DFT results

## monoclinic zirconia (space group P2₁/c, #14), Nb–H defect pair (Nb_Zr–Hᵢ), charge -1, spin 1/2, about C1 symmetry, nucleus: H with 1 Nb at 1.77 Å and 1 Zr at 2.25 Å, part of the defect, 1.77 Å from the atom with the most spin
HSE results
¹H HFC A_xx (principal value of smallest magnitude): -23.3 MHz
middle principal ¹H HFC value by magnitude: -49.3 MHz
largest-magnitude principal value of the ¹H hyperfine tensor: -50.9 MHz

## hexagonal aluminum nitride (AlN) (space group P6₃mc, #186), Ti_Al at an a-type edge threading dislocation, Burgers vector 1/3⟨11-20⟩, line along [0001], glide plane (1-100), core structure: 4 ring, one defect per 10.0 Å of line
r²SCAN results
remark: not checked against measurements
+1/0 charge-state transition energy at the dislocation core, referenced to the bulk valence band edge: 2.25 eV
(+1/0) transition level above the bulk valence band maximum for the defect in bulk material: 3.23 eV
(0/-1) transition level above the bulk valence band maximum for the defect in bulk material: 4.37 eV

## zinc blende silicon carbide, Al–C defect pair (Al_Si–C_Si), 3C polytype, charge 0, spin 1/2, about Cs symmetry, nucleus: Al with 4 C at 1.95 to 2.19 Å, part of the defect, 2.19 Å from the atom with the most spin
HSE results
aluminum-27 nuclear quadrupole coupling eQV_zz/h: 17.8 MHz
nuclear quadrupole coupling asymmetry η: 0.04
∫(ρ↑ − ρ↓) dV over the atom's Voronoi cell: 0.056 electrons
l = 0 projected spin population in the atom's PAW sphere: -0.004 electrons
l = 1 component of the spin population in the atom's PAW sphere: 0.028 electrons
d-orbital spin population in the atom's PAW sphere: 0.012 electrons

## ferroelectric orthorhombic hafnium oxide, Mg–N defect pair (Mg_Hf–N_O), charge +2, at a 3-fold site of O, C1 symmetry, local vibrational mode: the 2nd highest of 2, an asymmetric O-N-O stretch
r²SCAN results
remark: its lab check passed, but had no case like this
harmonic frequency: 917 1/cm
harmonic frequency ω with nitrogen-15 substituted for the defect's nitrogen-14 atom: 899 1/cm

## TiSi2 (space group P6222), C40 structure, in tension along [2-1-10], other stresses relaxed
r²SCAN results
remark: not checked against measurements
ε_eng at peak tensile stress: 15 %

## H/Ru(0001) (1 ML, fcc hollow), reacted SiH2(NHtBu)2 (turned into C8H23N2Si (with H from the slab, on Ru)), adsorbate coverage of 0.63 per nm²
r²SCAN on r²SCAN+rVV10 geometries results
remark: other products may be lower
WF after adsorption: 3.45 eV

## BH₃ on Mo(110) with 4.5 preadsorbed N(CH₃)₂ per nm², in-plane cell area 1.12 nm²
optB88-vdW//rev-vdW-DF2 results
remark: the same calculation in rev-vdW-DF2 missed its lab check on clean surfaces; the layer rearranges into a higher form than its reference, and a lower one may exist
adsorption energy ΔE_ads (exothermic negative): -2.21 eV
adsorption energy difference from the bare surface (positive if weaker): 0.60 eV

## amorphous In-Ga-Zn oxide (In:Ga:Zn = 1:3:2), O atom (of a hydroxyl; neighbours Zn at 1.95 Å (which has 5 O), In at 2.10 Å (6 O); H at 0.983 Å; 0.98 Å from the defect) at interstitial H (charge +1; as a hydroxyl; nearest metals Zn at 2.3 Å, In at 2.6 Å, Ga at 2.8 Å, Zn at 2.9 Å and Ga at 2.9 Å)
r²SCAN results
remark: not checked against measurements; a learned potential made the glass; includes a lasting rearrangement of the glass; without the cell's charged background, about 0.2 eV higher per unit of positive charge; with the core hole its sign may differ
O 1s BE shift (initial state only) vs. mean O BE of the defect-free film: -0.08 eV
initial-state contribution to the O 1s binding energy shift, referenced to the same atom with no defect present: -0.15 eV